First-principles data

crystal, symmetry, case, functional, remark, result
Mo3NbAs6, No. 8, "neutral niobium-on-arsenic antisite (site 6 of 6), 30-atom supercell", DFT-r2SCAN, -, mean outward NN displacement Δr around the defect 0.080 angstrom; largest host-atom relaxation distance 0.342 angstrom
ordered Sn0.5GeSi1.5N4, No. 160, "neutral germanium-on-silicon antisite, relative to the pure elements, supercell of 28 atoms", DFT-PBEsol, -, E_form 2.56 eV
SnIn2Ag8, No. 12, -, DFT-PBEsol, without LO-TO splitting, highest optical phonon frequency at Γ 147 cm-1
In9Rh2, No. 14, "(001) facet, film 4.8 angstroms in thickness", DFT-HSE06, -, E_vac − EF 4.04 eV